DFT results

clean Ru(0001) surface, surface Ru atom (bonded to 9 Ru, and to 2 C and Ru of the adsorbate; 0.1 Å above the adsorbate-free surface's top heavy atom) beside intact adsorbed (2,4-dimethylpentadienyl)(ethylcyclopentadienyl)ruthenium, 0.99 nm⁻² coverage
functional: r2SCAN ΔSCF on r2SCAN+rVV10 geometries
remark: its lab check passed, but had no case like this; partly dissociated, with a bond stretched by over 18%
EB(Ru 3d5/2) (EF = 0, calibrated to one experimental line): 279.90 eV
Ru 3d5/2 BE shift from the substrate signal: -0.09 eV
initial-state term of ΔEB(Ru 3d5/2) relative to the substrate line: -0.11 eV
Ru 3d5/2 final-state shift vs. the substrate line: 0.02 eV

bare, unpassivated (110) RuAl, surface Ru atom (bonded to 6 Al and 4 Ru, and to C and O of the adsorbate; 0.1 Å above the adsorbate-free surface's top heavy atom) beside intact adsorbed HCOOH, 1.00 nm⁻² coverage
functional: PBEsol ΔSCF on r2SCAN+rVV10 geometries
remark: its lab check passed, but had no case like this; its calibration, in a metal, may not carry over; at best metastable, as a reacted form is lower
EB(Ru 3d5/2) (EF = 0, calibrated to one experimental line): 279.16 eV